DFT results

an O vacancy in amorphous InGaZnO4 of low density (5.53 g/cm³), 168-atom sample no. 2, Fermi level at the conduction band minimum, against ½O2
functional: DFT-HSE06
remark: a learned potential made the glass; not checked against measurements
formation energy of the most favorable site in the +2 charge state: 2.61 eV
formation energy of the most favorable site in the 0 charge state: 2.76 eV

interstitial H in amorphous In-Ga-Zn oxide (In:Ga:Zn = 3:2:1), 174-atom sample no. 8, Fermi level at the conduction band minimum, against ½H2
functional: DFT-r2SCAN
remark: a learned potential made the glass; not checked against measurements
formation energy of the most favorable site in the +1 charge state: -1.13 eV
formation energy E<sub>f</sub> at the most favorable site for charge -1, with the -1 state restricted to the hydride: 0.60 eV

interstitial hydrogen in amorphous indium gallium zinc oxide (In:Ga:Zn = 1:1:2), 162-atom supercell, sample 2, E<sub>F</sub> at the CBM, referenced to ½H<sub>2</sub>
functional: HISS
remark: a learned potential made the glass; not checked against measurements
formation energy of the most favorable site in the +1 charge state: -0.40 eV
formation energy E<sub>f</sub> at the most favorable site for charge -1, with the -1 state restricted to the hydride: -0.20 eV

amorphous gallium zinc oxide (Ga:Zn = 1:5 in atomic ratio) with interstitial hydrogen, 150-atom supercell, sample 7, E<sub>F</sub> at the CBM, referenced to ½H<sub>2</sub>
functional: DD-PBE0
remark: a learned potential made the glass; not checked against measurements
formation energy of the most favorable site in the +1 charge state: -0.55 eV
formation energy E<sub>f</sub> at the most favorable site for charge -1, with the -1 state restricted to the hydride: -0.13 eV

interstitial hydrogen in amorphous indium gallium zinc oxide (In:Ga:Zn = 1:4:1), 174-atom supercell, sample 2, E<sub>F</sub> at the CBM, referenced to ½H<sub>2</sub>
functional: HISS
remark: a learned potential made the glass; not checked against measurements
formation energy of the most favorable site in the +1 charge state: -0.26 eV
formation energy E<sub>f</sub> at the most favorable site for charge -1, with the -1 state restricted to the hydride: 0.12 eV
formation energy of the charge -1 defect at its most stable site as an OH group with two electrons trapped alongside: -0.63 eV

an O vacancy in amorphous In-Ga oxide (In:Ga = 1:5), 180-atom sample no. 2, Fermi level at the conduction band minimum, against ½O2
functional: HSE06 (relaxed in HSE06)
remark: a learned potential made the glass; not checked against measurements
formation energy of the most favorable site in the +2 charge state: 3.06 eV
formation energy of the most favorable site in the 0 charge state: 2.81 eV

an O vacancy in amorphous Ga-Zn oxide (Ga:Zn = 5:1), 174-atom sample no. 5, Fermi level at the conduction band minimum, against ½O2
functional: DFT-HSE06
remark: a learned potential made the glass; not checked against measurements
formation energy of the most favorable site in the +2 charge state: 3.41 eV
formation energy of the most favorable site in the 0 charge state: 2.55 eV

amorphous gallium zinc oxide (Ga:Zn = 2:1 in atomic ratio) with interstitial hydrogen, 168-atom supercell, sample 6, E<sub>F</sub> at the CBM, referenced to ½H<sub>2</sub>
functional: HISS
remark: a learned potential made the glass; not checked against measurements
formation energy of the most favorable site in the +1 charge state: 0.15 eV
formation energy E<sub>f</sub> at the most favorable site for charge -1, with the -1 state restricted to the hydride: 0.04 eV

amorphous indium zinc oxide (In:Zn = 2:1 in atomic ratio) with interstitial hydrogen, 168-atom supercell, sample 5, E<sub>F</sub> at the CBM, referenced to ½H<sub>2</sub>
functional: DFT-r2SCAN
remark: a learned potential made the glass; not checked against measurements
formation energy of the most favorable site in the +1 charge state: -1.68 eV
formation energy E<sub>f</sub> at the most favorable site for charge -1, with the -1 state restricted to the hydride: 0.82 eV

interstitial H in amorphous Ga-Zn oxide (Ga:Zn = 1:2), 156-atom sample no. 5, Fermi level at the conduction band minimum, against ½H2
functional: HSE06 (relaxed in HSE06)
remark: a learned potential made the glass; not checked against measurements; includes a lasting rearrangement of the glass
formation energy of the charge -1 defect at its most stable site as an OH group with two electrons trapped alongside: -0.48 eV

amorphous indium zinc oxide (In:Zn = 5:1 in atomic ratio) with interstitial hydrogen, 174-atom supercell, sample 6, E<sub>F</sub> at the CBM, referenced to ½H<sub>2</sub>
functional: HSE06 (relaxed in HSE06)
remark: a learned potential made the glass; not checked against measurements
formation energy of the most favorable site in the +1 charge state: -1.62 eV
formation energy E<sub>f</sub> at the most favorable site for charge -1, with the -1 state restricted to the hydride: 0.93 eV

V_O in a-In-Zn-O (In:Zn = 1:1), averaged over samples, E<sub>F</sub> at the CBM, relative to ½O<sub>2</sub>
functional: DFT-r2SCAN
remark: a learned potential made the glass; not checked against measurements
formation energy of the most favorable site in the +2 charge state: 1.45 eV
formation energy of the most favorable site in the 0 charge state: 2.54 eV